{"formula": "RuAl2", "sg": "I4/mmm", "case": "10 GPa", "xc": "DFT-PBE", "remark": "without LO-TO splitting", "top zone-centre optical mode [cm⁻¹]": 467}
{"formula": "MnPS3", "case": "two-dimensional crystal, constrained to the MnPSe3 lattice", "xc": "DFT (LDA)", "magnetic moment [μ_B/atom]": 0.9}
{"formula": "RuSe2", "sg": "P42/mnm", "xc": "vdW-DF2", "mean density of states in a window of roughly ±0.2 eV centred on EF [states/eV per atom]": 0.702}
{"formula": "PbAs2O6", "sg": "P-31m", "xc": "DFT-PBEsol", "E_form [eV atom⁻¹]": -1.2}